Q: What does HSEsol give for Sc<sub>5</sub>Ge<sub>3</sub> (space group P6<sub>3</sub>/mcm)?
A: The formation energy is -0.96 eV per atom.

Q: What does r²SCAN give for A15 Mo<sub>3</sub>Si?
A: The elastic constant C33 is 498 GPa, the elastic constant C44 is 121 GPa and the elastic constant C66 is 121 GPa.
Experimentally, Mo3Si (Pm-3n) has a C44 of 130 GPa (single crystal, nanoindentation).